Relaxed structures from a DFT study of Te on Sb's site at the Sb core of the 30° Shockley partial in AlSb (F-43m)

They can include metastable forms and reference structures, such as a clean host or a free molecule. Learned potentials proposed many of the starting structures, and made any amorphous part.

The defect in the dipole's cell (Al288Sb287Te, charge +1), relaxed in r2SCAN:
576
Lattice="23.3494 -21.4254 1.0394 22.1577 21.4254 -0.9375 0 0 17.4789" pbc="T T T"
Sb 13.612 10.243 -0.404
Al 16.152 11.124 -0.267
Al 31.303 11.18 -0.327
Sb 18.723 6.678 -0.217
Sb 26.315 6.682 -0.181
Al 21.253 7.563 -0.181
Al 28.83 7.576 -0.237
Sb 21.232 10.241 -0.196
Sb 28.8 10.251 -0.243
Al 23.757 11.131 -0.191
Sb 16.182 13.808 -0.237
Sb 23.769 13.81 -0.151
Al 18.72 14.693 -0.162
Al 26.291 14.707 -0.181
Al 18.786 4.002 -0.143
Al 26.388 4.007 -0.12
Sb 18.791 17.373 -0.063
Sb 26.338 17.384 -0.094
Al 21.329 18.281 -0.04
Al 16.428 0.446 0.054
Sb 13.921 -0.466 0.157
Al 14.099 -3.134 0.292
Al 29.275 -3.118 0.252
Sb 31.914 -7.564 0.419
Sb 34.464 -3.915 0.416
Al 11.639 -6.671 0.516
Al 34.445 -6.621 0.522
Sb 9.135 -7.584 0.649
Sb 11.598 -3.991 0.556
Al 6.704 -3.144 0.787
Al 37.021 -3.074 0.911
Sb 6.903 -0.468 0.952
Al 4.401 0.463 1.034
Sb 44.882 -0.463 1.176
Al 42.388 0.449 1.246
Sb 4.628 3.135 1.316
Sb 37.194 -0.415 1.384
Al 7.192 4.004 1.387
Sb 7.246 6.687 1.484
Al 37.578 4.08 1.622
Sb 37.623 6.741 1.662
Al 9.796 7.543 1.693
Sb 12.405 3.042 1.831
Sb 35.073 3.254 1.816
Al 32.588 7.634 1.807
Sb 32.568 10.294 1.83
Al 12.344 11.165 1.757
Sb 14.899 6.662 1.865
Sb 30.096 6.688 1.938
Sb 17.426 10.238 1.93
Al 14.937 3.976 1.953
Al 30.162 4.011 2.006
Sb 22.526 6.676 2.011
Al 17.435 7.556 1.954
Al 25.047 7.564 2.003
Sb 25.017 10.239 1.991
Al 19.959 11.126 1.985
Al 27.535 11.131 1.952
Sb 19.98 13.807 2.025
Sb 27.532 13.804 1.992
Al 22.509 14.701 2.042
Sb 32.744 -0.456 2.118
Sb 20.074 3.115 2.061
Sb 27.656 3.112 2.068
Al 22.596 4.001 2.076
Sb 22.57 17.38 2.138
Al 25.097 18.291 2.112
Sb 17.727 -0.451 2.24
Sb 25.307 -0.455 2.213
Al 20.232 0.444 2.212
Al 27.818 0.438 2.179
Al 12.587 0.392 2.336
Sb 20.399 -18.297 2.401
Al 22.92 -17.388 2.358
Sb 22.996 -14.713 2.446
Al 22.996 -6.686 2.446
Sb 22.933 -4.012 2.368
Al 17.865 -3.123 2.388
Al 25.456 -3.128 2.376
Al 17.975 -13.802 2.51
Al 25.524 -13.82 2.453
Sb 17.982 -11.132 2.534
Sb 25.551 -11.143 2.483
Al 28.086 -10.262 2.528
Al 20.498 -10.246 2.485
Sb 20.476 -7.572 2.462
Sb 28.077 -7.583 2.498
Al 15.42 -6.694 2.538
Sb 15.362 -4.023 2.477
Sb 30.567 -4.014 2.478
Al 33.092 -3.081 2.532
Al 30.61 -6.692 2.579
Al 35.053 0.716 2.63
Sb 33.167 -11.184 2.684
Al 12.931 -10.257 2.654
Sb 12.91 -7.59 2.667
Sb 35.715 -7.561 2.738
Al 10.389 -3.102 2.821
Al 7.886 -6.722 2.862
Al 38.263 -6.709 2.977
Sb 7.906 -4.063 2.95
Sb 38.323 -4.027 3.073
Al 40.882 -3.149 3.166
Sb 3.112 -0.449 3.203
Al 8.131 0.461 3.183
Al 0.61 0.459 3.284
Sb 41.144 -0.479 3.41
Al 38.646 0.396 3.525
Sb 10.478 -0.581 3.57
Sb 8.454 3.111 3.586
Sb 38.801 3.096 3.759
Al 11.045 3.905 3.938
Sb 11.066 6.612 3.911
Al 36.366 7.623 3.859
Al 33.871 4.183 4.009
Sb 33.829 6.822 3.999
Al 13.6 7.543 4.024
Sb 13.609 10.241 3.967
Al 31.308 11.141 4.042
Al 28.831 7.571 4.128
Sb 28.796 10.241 4.125
Al 16.147 11.128 4.103
Sb 16.172 13.815 4.136
Sb 16.26 3.099 4.169
Sb 31.428 3.108 4.178
Al 18.786 4 4.227
Al 26.387 4 4.246
Sb 18.722 6.675 4.153
Sb 26.317 6.675 4.185
Al 21.25 7.56 4.188
Sb 21.228 10.238 4.172
Al 23.753 11.127 4.179
Sb 23.763 13.806 4.219
Al 18.711 14.695 4.211
Al 26.283 14.703 4.189
Al 31.526 0.411 4.328
Sb 23.874 3.11 4.27
Sb 18.773 17.376 4.318
Sb 26.325 17.381 4.282
Al 21.309 18.282 4.332
Sb 21.53 -0.451 4.397
Sb 29.025 -0.46 4.408
Al 16.496 0.434 4.436
Al 24.037 0.437 4.385
Sb 24.168 -18.288 4.537
Al 26.709 -17.387 4.547
Al 21.66 -3.123 4.541
Sb 14.009 -0.474 4.506
Al 19.143 -17.398 4.598
Sb 26.785 -14.709 4.638
Al 21.735 -13.82 4.636
Sb 24.265 -7.577 4.64
Al 19.21 -6.688 4.646
Sb 19.148 -4.015 4.57
Sb 26.736 -4.021 4.584
Al 29.262 -3.124 4.628
Sb 19.217 -14.72 4.679
Al 29.329 -13.83 4.704
Sb 21.756 -11.143 4.667
Sb 29.362 -11.145 4.726
Al 16.72 -10.251 4.727
Al 24.281 -10.254 4.664
Sb 16.697 -7.582 4.709
Al 26.794 -6.697 4.669
Al 14.109 -3.144 4.676
Sb 14.209 -11.145 4.813
Al 31.904 -10.258 4.845
Sb 31.917 -7.561 4.788
Sb 34.482 -3.913 4.78
Al 11.671 -6.772 4.902
Al 34.451 -6.62 4.888
Sb 11.644 -4.125 4.925
Sb 9.143 -7.623 5.019
Al 6.681 -3.124 5.152
Al 35.109 0.715 5.245
Al 37.061 -3.107 5.26
Sb 6.799 -0.44 5.317
Al 4.326 0.474 5.428
Sb 44.831 -0.459 5.552
Al 42.327 0.449 5.643
Sb 37.422 -0.482 5.732
Sb 4.61 3.141 5.696
Al 7.174 4.018 5.76
Sb 7.238 6.697 5.863
Al 37.602 4.081 5.955
Sb 37.629 6.741 6.024
Sb 35.113 3.231 6.14
Al 9.792 7.544 6.059
Al 12.342 11.166 6.126
Sb 12.387 3.019 6.186
Sb 14.892 6.646 6.232
Al 32.581 7.627 6.214
Sb 32.57 10.283 6.219
Al 14.929 3.956 6.315
Al 30.151 4.009 6.344
Sb 30.088 6.684 6.309
Al 17.428 7.547 6.322
Sb 17.421 10.23 6.296
Al 27.53 11.116 6.321
Sb 20.085 3.115 6.427
Sb 27.646 3.109 6.438
Al 22.604 4.001 6.445
Sb 22.527 6.675 6.379
Al 25.048 7.558 6.37
Sb 25.011 10.232 6.36
Al 19.954 11.118 6.354
Sb 19.975 13.798 6.392
Sb 27.519 13.786 6.36
Al 22.501 14.694 6.409
Sb 32.957 -0.397 6.476
Sb 22.552 17.373 6.504
Al 25.072 18.288 6.477
Sb 17.803 -0.461 6.603
Sb 25.276 -0.46 6.599
Al 20.289 0.446 6.579
Al 27.776 0.435 6.577
Al 22.907 -17.387 6.729
Sb 22.93 -4.014 6.741
Al 25.451 -3.131 6.749
Al 12.649 0.372 6.669
Sb 20.382 -18.296 6.775
Sb 22.989 -14.71 6.817
Al 25.52 -13.815 6.822
Sb 20.474 -7.574 6.835
Al 22.994 -6.689 6.818
Sb 15.398 -4.049 6.836
Sb 30.591 -3.991 6.843
Al 17.894 -3.133 6.756
Al 17.98 -13.802 6.875
Sb 17.982 -11.133 6.905
Sb 25.551 -11.137 6.853
Al 28.087 -10.255 6.901
Al 20.499 -10.247 6.856
Sb 28.085 -7.572 6.868
Al 15.44 -6.719 6.907
Al 30.621 -6.676 6.947
Al 33.123 -3.048 6.89
Al 12.951 -10.325 7.028
Sb 12.955 -7.679 7.034
Sb 33.166 -11.184 7.055
Sb 35.71 -7.56 7.11
Al 7.873 -6.755 7.217
Al 10.396 -3.304 7.159
Sb 7.868 -4.096 7.306
Al 38.255 -6.706 7.357
Sb 38.303 -4.021 7.47
Al 40.858 -3.138 7.547
Sb 3.051 -0.453 7.576
Al 0.573 0.466 7.647
Al 7.98 0.471 7.556
Sb 10.364 -0.679 7.72
Sb 41.05 -0.458 7.823
Al 38.542 0.473 7.977
Sb 8.454 3.101 7.953
Sb 38.778 3.149 8.144
Al 36.371 7.592 8.238
Al 11.056 3.902 8.302
Sb 11.063 6.607 8.277
Sb 13.608 10.238 8.333
Al 33.868 4.053 8.356
Sb 33.854 6.722 8.362
Al 13.6 7.541 8.388
Al 31.298 11.146 8.411
Sb 16.273 3.103 8.529
Sb 31.39 3.131 8.539
Sb 18.726 6.679 8.52
Al 28.827 7.56 8.502
Sb 21.227 10.238 8.543
Sb 28.793 10.232 8.496
Al 16.148 11.121 8.471
Al 23.752 11.125 8.548
Sb 16.177 13.805 8.502
Al 31.606 0.468 8.619
Sb 23.876 3.11 8.644
Al 18.795 4.004 8.591
Al 26.389 4.001 8.62
Sb 26.311 6.674 8.558
Al 21.254 7.562 8.557
Sb 23.755 13.802 8.588
Al 18.713 14.69 8.578
Al 26.274 14.695 8.554
Sb 26.301 17.371 8.642
Sb 29.096 -0.451 8.746
Sb 18.777 17.37 8.677
Al 21.309 18.279 8.703
Sb 14.094 -0.489 8.803
Sb 21.523 -0.452 8.792
Al 16.556 0.443 8.766
Al 24.025 0.438 8.776
Sb 24.156 -18.285 8.908
Al 26.694 -17.377 8.918
Al 21.663 -3.125 8.918
Al 19.138 -17.39 8.976
Sb 26.779 -14.702 9.009
Al 21.732 -13.817 9.009
Sb 21.756 -11.139 9.039
Al 24.281 -10.25 9.035
Sb 24.268 -7.573 9.011
Al 19.21 -6.693 9.023
Al 26.798 -6.691 9.038
Sb 19.154 -4.02 8.95
Sb 26.743 -4.013 8.953
Al 14.141 -3.165 9.019
Al 29.273 -3.119 8.992
Sb 19.212 -14.713 9.054
Al 29.325 -13.829 9.082
Sb 29.36 -11.145 9.1
Al 16.718 -10.265 9.104
Sb 16.699 -7.594 9.09
Sb 14.21 -11.174 9.207
Al 31.901 -10.259 9.215
Sb 31.913 -7.563 9.159
Al 11.694 -6.867 9.238
Sb 11.711 -4.24 9.24
Sb 34.464 -3.914 9.156
Al 34.445 -6.62 9.262
Sb 9.139 -7.624 9.381
Al 6.652 -3.142 9.507
Al 37.022 -3.073 9.651
Sb 6.693 -0.453 9.692
Al 4.242 0.489 9.794
Sb 44.849 -0.464 9.924
Al 42.362 0.451 9.99
Sb 37.198 -0.414 10.124
Sb 4.601 3.146 10.062
Al 7.181 3.997 10.137
Sb 7.239 6.681 10.237
Al 37.578 4.079 10.368
Sb 37.622 6.739 10.418
Al 9.792 7.536 10.43
Sb 12.439 3.062 10.545
Al 32.588 7.621 10.549
Al 12.342 11.162 10.494
Sb 35.072 3.253 10.559
Sb 14.909 6.674 10.597
Sb 32.571 10.28 10.572
Sb 10.417 -0.676 10.701
Al 14.966 3.994 10.677
Al 30.161 4.006 10.748
Sb 30.094 6.681 10.68
Al 17.443 7.562 10.691
Al 25.047 7.561 10.743
Sb 17.427 10.242 10.669
Sb 25.014 10.236 10.73
Al 19.959 11.126 10.725
Al 27.533 11.122 10.687
Sb 27.526 13.794 10.722
Sb 20.079 3.116 10.798
Sb 27.654 3.11 10.811
Al 22.6 4.001 10.816
Sb 22.526 6.676 10.75
Sb 19.975 13.806 10.766
Al 22.502 14.697 10.782
Al 25.074 18.285 10.848
Sb 32.744 -0.457 10.86
Al 12.812 0.426 10.936
Al 27.817 0.437 10.924
Sb 22.552 17.375 10.879
Sb 17.765 -0.456 10.99
Sb 25.305 -0.455 10.965
Al 20.259 0.447 10.963
Sb 20.386 -18.296 11.143
Al 22.906 -17.383 11.102
Sb 22.934 -4.011 11.117
Al 17.89 -3.128 11.128
Al 25.457 -3.128 11.12
Sb 22.989 -14.709 11.188
Al 25.517 -13.815 11.196
Sb 25.548 -11.139 11.225
Al 20.498 -10.246 11.229
Sb 20.476 -7.572 11.211
Sb 28.075 -7.58 11.24
Al 22.996 -6.686 11.19
Sb 15.393 -4.04 11.21
Sb 30.566 -4.013 11.219
Al 17.974 -13.804 11.255
Sb 17.981 -11.134 11.285
Al 28.083 -10.259 11.274
Al 15.435 -6.712 11.278
Al 30.609 -6.691 11.32
Al 33.092 -3.081 11.273
Sb 33.166 -11.189 11.423
Al 12.948 -10.311 11.411
Sb 12.945 -7.659 11.428
Al 10.411 -3.277 11.352
Al 35.055 0.715 11.372
Sb 35.714 -7.563 11.477
Al 7.88 -6.741 11.58
Sb 7.889 -4.078 11.648
Al 38.261 -6.71 11.717
Sb 38.32 -4.028 11.815
Al 8.16 0.425 11.779
Al 40.879 -3.15 11.912
Sb 3.038 -0.456 11.969
Al 0.555 0.464 12.043
Sb 41.141 -0.48 12.162
Al 38.643 0.394 12.272
Sb 8.505 3.062 12.304
Sb 38.799 3.094 12.505
Sb 11.075 6.607 12.645
Al 36.365 7.629 12.619
Al 11.083 3.902 12.665
Sb 33.83 6.824 12.745
Sb 13.611 10.243 12.705
Al 33.871 4.185 12.752
Al 13.608 7.546 12.758
Al 16.149 11.13 12.843
Al 31.311 11.148 12.776
Sb 16.265 3.112 12.902
Sb 31.429 3.109 12.921
Sb 18.726 6.68 12.891
Sb 26.318 6.677 12.926
Al 21.254 7.563 12.929
Al 28.832 7.575 12.869
Sb 21.232 10.24 12.912
Sb 28.798 10.247 12.863
Al 23.757 11.129 12.919
Sb 16.173 13.817 12.877
Al 26.289 14.702 12.921
Sb 23.873 3.112 13.013
Al 18.793 4.004 12.964
Al 26.385 4.002 12.989
Sb 23.767 13.808 12.956
Al 18.712 14.696 12.954
Sb 26.333 17.38 13.003
Al 16.472 0.447 13.141
Al 24.029 0.439 13.139
Al 31.526 0.412 13.069
Sb 18.774 17.375 13.062
Al 21.311 18.281 13.081
Sb 13.978 -0.474 13.196
Sb 29.026 -0.46 13.151
Sb 21.519 -0.448 13.163
Sb 24.155 -18.285 13.28
Al 19.139 -17.398 13.344
Al 26.696 -17.379 13.291
Sb 19.145 -4.011 13.326
Sb 26.736 -4.02 13.327
Al 21.657 -3.121 13.29
Sb 19.216 -14.72 13.424
Sb 26.78 -14.704 13.382
Al 21.733 -13.82 13.381
Sb 21.755 -11.142 13.411
Al 24.28 -10.253 13.407
Sb 24.265 -7.577 13.383
Al 19.208 -6.684 13.395
Al 26.794 -6.695 13.411
Al 14.122 -3.146 13.381
Al 29.262 -3.123 13.37
Al 29.327 -13.834 13.452
Sb 29.363 -11.148 13.469
Al 16.719 -10.245 13.478
Sb 16.694 -7.575 13.466
Sb 31.917 -7.564 13.527
Sb 34.481 -3.914 13.52
Sb 14.208 -11.137 13.594
Al 31.904 -10.26 13.585
Al 11.66 -6.745 13.594
Al 34.451 -6.622 13.628
Sb 11.64 -4.079 13.572
Sb 9.141 -7.612 13.745
Al 6.69 -3.13 13.863
Al 37.06 -3.109 14.002
Sb 6.856 -0.444 13.99
Al 35.11 0.716 13.987
Al 4.362 0.471 14.118
Sb 44.827 -0.462 14.324
Al 42.325 0.447 14.4
Sb 4.629 3.136 14.42
Sb 37.42 -0.484 14.477
Al 7.207 3.978 14.486
Sb 7.251 6.667 14.594
Al 37.602 4.082 14.701
Sb 37.632 6.742 14.775
Al 9.798 7.536 14.796
Sb 12.417 3.057 14.935
Sb 35.113 3.232 14.883
Al 12.343 11.164 14.866
Sb 14.902 6.667 14.971
Sb 30.091 6.695 15.05
Al 32.582 7.647 14.955
Sb 17.428 10.239 15.036
Sb 32.567 10.306 14.961
Al 14.954 3.984 15.057
Al 30.152 4.018 15.085
Sb 22.529 6.677 15.12
Al 17.438 7.557 15.061
Al 25.05 7.565 15.11
Sb 25.02 10.241 15.1
Al 19.961 11.124 15.094
Al 27.539 11.132 15.059
Sb 19.985 13.804 15.132
Sb 27.533 13.806 15.095
Al 22.514 14.7 15.149
Te 10.34 -0.632 15.246
Sb 32.958 -0.397 15.216
Sb 20.076 3.117 15.17
Sb 27.648 3.114 15.179
Al 22.599 4.002 15.187
Sb 22.579 17.378 15.243
Al 25.107 18.29 15.214
Sb 25.277 -0.458 15.344
Al 20.228 0.446 15.327
Al 27.776 0.44 15.319
Sb 17.715 -0.445 15.359
Al 12.757 0.429 15.387
Sb 20.383 -18.298 15.518
Al 22.906 -17.387 15.476
Sb 22.928 -4.013 15.486
Al 17.867 -3.117 15.498
Al 25.449 -3.129 15.491
Sb 22.99 -14.711 15.559
Al 17.98 -13.799 15.619
Al 25.519 -13.815 15.568
Sb 25.553 -11.137 15.594
Al 28.088 -10.253 15.641
Al 20.499 -10.244 15.599
Sb 20.473 -7.571 15.58
Sb 28.086 -7.572 15.608
Al 15.417 -6.689 15.649
Al 22.994 -6.687 15.56
Sb 15.363 -4.017 15.583
Sb 30.592 -3.992 15.583
Al 33.123 -3.048 15.63
Sb 17.983 -11.129 15.651
Al 30.622 -6.676 15.687
Sb 33.168 -11.19 15.792
Al 12.929 -10.243 15.78
Sb 12.903 -7.572 15.795
Al 10.402 -3.232 15.795
Sb 35.711 -7.562 15.85
Al 7.888 -6.728 15.95
Sb 7.89 -4.061 16.025
Al 38.256 -6.706 16.099
Sb 38.304 -4.022 16.211
Al 8.107 0.455 16.238
Al 40.861 -3.139 16.291
Sb 3.138 -0.453 16.31
Al 0.638 0.458 16.389
Sb 41.049 -0.461 16.574
Al 38.543 0.471 16.721
Sb 8.5 3.086 16.688
Sb 38.782 3.145 16.884
Sb 11.069 6.616 17.018
Al 36.365 7.62 16.973
Al 11.082 3.914 17.063
Al 33.868 4.063 17.095
Sb 33.854 6.734 17.1
Al 13.605 7.546 17.133
Sb 16.257 3.112 17.281
Sb 31.393 3.137 17.278
Al 31.608 0.473 17.358
Sb 23.874 3.113 17.383
Sb 21.502 -0.45 17.523
Sb 29.101 -0.449 17.483
Al 24.01 0.439 17.51
Sb 24.176 -18.289 17.642
Al 19.141 -17.392 17.718
Al 26.716 -17.388 17.652
Sb 26.789 -14.712 17.746
Sb 24.271 -7.574 17.749
Sb 19.134 -4.011 17.688
Sb 26.746 -4.013 17.691
Al 21.648 -3.122 17.656
Sb 19.216 -14.714 17.793
Al 21.735 -13.818 17.751
Al 29.334 -13.836 17.808
Sb 29.364 -11.15 17.832
Sb 21.759 -11.141 17.779
Al 24.284 -10.251 17.775
Al 16.712 -10.248 17.841
Sb 16.684 -7.576 17.826
Al 19.199 -6.685 17.759
Al 26.8 -6.69 17.777
Sb 14.197 -11.137 17.939
Al 31.903 -10.261 17.952
